Simulation summary

S6Se2Sn3Ti (C2, No. 5), -0.8% biaxial strain in the (100) plane; DFT-PBEsol (remark: doubtful: the gap is so narrow that the bands may be crossed or inverted); calculated band gap: 0.02 eV
Au2In2Sb (P3m1, No. 156); hybrid DFT (HSE06) (remark: doubtful: it includes the strain energy of another functional's geometry); formation energy: -0.02 eV/atom
4H-Ag (P63/mmc, No. 194), -3% uniaxial strain along [0001], other dimensions held; mBEEF; density of states within about 0.2 eV of the Fermi level: 0.265 states/eV per atom; mean Fermi velocity: 14.20 10⁵ m/s
Fe5Sn (Cmmm, No. 65), on the lattice of Fe5Ge; DFT (r2SCAN); net magnetic moment: 2.11 μB/atom